Calculated properties

Task: estimate the r2SCAN result for the (0001) surface of InZr<sub>3</sub>N<sub>2</sub> (space group P6<sub>3</sub>/mmc).
Answer: r2SCAN energy change on adsorption of NH<sub>3</sub> without dissociation -1.07 eV

Q: What does r²SCAN+rVV10 give for the (11-1) surface of AgSn2As3 (space group Cc)?
A: The specific surface energy is 0.65 J/m^2.

Task: estimate the r²SCAN+rVV10 result for La<sub>2</sub>Rh<sub>4</sub>SnSb<sub>3</sub> (space group P-4m2).
Answer: cell volume per atom 21.5 A^3/atom

Task: estimate the r2SCAN result for the (310) surface of MgZn<sub>4</sub>Se<sub>5</sub> (space group I-4).
Answer: specific surface energy 0.54 J/m^2

Task: estimate the r²SCAN+rVV10 result for InSbSe (space group P2<sub>1</sub>/m).
Answer: D<sub>calc</sub> 5.70 g/cm^3 and cohesive energy of the solid 3.12 eV/atom

Q: What does HSE06 give for LiBa16Cu31O32 (space group C2/m)?
A: The calculated VBM–CBM gap is 2.61 eV.

Task: estimate the r2SCAN result for Ni<sub>7</sub>Pt<sub>4</sub> (space group P-1).
Answer: maximum on-site magnetic moment 0.95 Bohr magnetons, magnetic polarization J 0.60 T, abs(P(E<sub>F</sub>)) 64 % and ferromagnetic stabilization energy relative to the lowest competing magnetic order 36 meV per magnetic atom

Q: What does r²SCAN+U give for Mn<sub>2</sub>FeTaO<sub>6</sub> (space group R3)?
A: The magnetic moment per atom is 0.50 μB per atom.

Q: What does r2SCAN give for interstitial B in Pd6Al5 (space group Immm)?
A: The effective volume of one added boron atom is 1.6 Å^3 and the change in total magnetic moment of the cell on adding one B atom is 0.00 Bohr magnetons.

Task: estimate the r2SCAN result for the (0001) surface of SmAuPb (space group P63mc).
Answer: specific surface energy 1.14 J/m^2

Q: What does r2SCAN give for Hg<sub>15</sub>Cd<sub>16</sub>MoO<sub>16</sub>Se<sub>16</sub> (space group P1)?
A: The D<sub>calc</sub> is 7.76 g/cm^3, the ΔE vs. competing phases is 198 meV atom⁻¹, the cohesive energy of the solid is 2.44 eV/atom and the DOS at E<sub>F</sub> is 0.04 per eV per atom.

Task: estimate the r2SCAN result for Pt at infinite dilution in Co<sub>8</sub>Ga (space group I4/mmm).
Answer: solution enthalpy ΔH<sub>sol</sub> of platinum -0.27 eV, enthalpy of solution of Pt at saturation 0.87 eV and relaxation volume of the Pt solute 2.8 Å^3

Task: estimate the r2SCAN result for Y<sub>15</sub>CrAu<sub>16</sub> (space group Fm-3m) (remark: the magnetic order is undecided).
Answer: maximum on-site magnetic moment 4.18 Bohr magnetons, magnetic polarization J 0.06 T, abs(P(E<sub>F</sub>)) 11 % and ferromagnetic stabilization energy relative to the lowest competing magnetic order 1 meV per magnetic atom

Q: What does r²SCAN+rVV10 give for the (110) surface of Ta<sub>4</sub>Ru (space group I4/m)?
A: The specific surface energy is 3.24 J/m^2.

Task: estimate the a search for surface states (r²SCAN) result for Bi<sub>4</sub>Ta<sub>2</sub>O<sub>11</sub> (space group P-1) (face: (0 0 1)).
Answer: calculated combined extension of occupied and unoccupied surface states into the gap 0.03 eV, calculated intrusion of filled surface bands into the bulk gap 0.03 eV and calculated extension of empty surface states into the gap from the conduction band edge 0.00 eV

Task: estimate the PBEsol result for jagüéite (Cu<sub>2</sub>Pd<sub>3</sub>Se<sub>4</sub>).
Answer: calculated VBM–CBM gap 0.00 eV

Q: What does r2SCAN give for AgZnAl (space group P3m1)?
A: The shear modulus of elasticity is 25 GPa and the E-modulus is 68 GPa.

Q: What does HSEsol give for Ti<sub>7</sub>VO<sub>8</sub>(SO<sub>4</sub>)<sub>8</sub> (space group P1)?
A: The cell volume per atom is 13.1 A^3/atom.

Q: What does r2SCAN give for the (112) surface of LaPd<sub>2</sub>Ga<sub>2</sub> (space group P4/nmm) (remark: on (112), S next to La, H to La and Pd)?
A: The kinetic barrier to dissociation of surface-bound H<sub>2</sub>S with the r2SCAN meta-GGA is 0.08 eV and the DFT-r2SCAN transition-state energy for bond cleavage in H<sub>2</sub>S is -0.61 eV.

Task: estimate the r2SCAN result for the (201) surface of Hf<sub>5</sub>MoSi<sub>4</sub> (space group P4/m) (remark: on (201), O next to Hf, H to Si).
Answer: r2SCAN dissociative adsorption energy of H<sub>2</sub>O (adjacent fragments) -2.34 eV

Task: estimate the the study of doping limits (r²SCAN, against HSE06's band edges) result for Ga<sub>4</sub>GeSb<sub>2</sub>Te (space group I-42m).
Answer: n-type Fermi-level pinning position below the conduction band edge 0.45 eV, p-type pinning energy relative to the VBM -0.05 eV and minimum of the electron and hole doping limits -0.05 eV

Q: What does r²SCAN+U give for CoRh2O4 (space group Fd-3m)?
A: The E<sub>form</sub> is -1.11 eV/atom.

Q: What does r2SCAN give for Ba2Nb2O7 (space group P-1) (no spin)?
A: The cell volume per atom is 19.3 A^3/atom.

Q: What does r²SCAN+rVV10 give for the (110) surface of Nb<sub>2</sub>Pd<sub>3</sub>Se<sub>8</sub> (space group Pbam)?
A: The specific surface energy is 0.33 J/m^2.

Task: estimate the HSE06 result for Ti<sub>3</sub>SnO<sub>8</sub> (space group P2).
Answer: E<sub>form</sub> -2.79 eV/atom

Q: What does r²SCAN+rVV10 give for LaHCl2 (space group P63/mmc)?
A: The shear modulus of elasticity is 17 GPa and the E-modulus is 43 GPa.

Task: estimate the RPBE result for PdGeSb (space group Pbca) (remark: on (001)).
Answer: DFT-RPBE potential of zero charge (pzc) -0.10 V and electrochemical double layer capacitance per unit area at the RPBE level 15.7 μF/cm²

Q: What does r2SCAN give for the (20-3) surface of CaLa8Sc7O24 (space group P-1)?
A: The ionization potential is 5.80 eV.

Q: What does HSE06 give for Na<sub>2</sub>Mo<sub>2</sub>O<sub>5</sub>(SeO<sub>3</sub>)<sub>2</sub> (space group C2/c)?
A: The calculated min. direct gap is 4.04 eV, the bandgap calculated with spin–orbit coupling (SOC) is 4.00 eV, the D<sub>calc</sub> is 4.07 g/cm^3 and the ΔE vs. competing phases is -18 meV atom⁻¹.

Q: What does HSE06 give for BiSbTe<sub>3</sub> (space group P2/m)?
A: The calculated min. direct gap is 0.63 eV.

Task: estimate the r2SCAN result for CaRh<sub>6</sub>SiSb<sub>3</sub> (space group P-6m2).
Answer: incompressibility 170 GPa

Task: estimate the r²SCAN+rVV10 result for the (01-15) surface of TlGaF<sub>6</sub> (space group R-3) (remark: about 0.8 eV less on a face of like energy).
Answer: semilocal EA 7.45 eV and VBM depth below vacuum (semi-local functional) 11.06 eV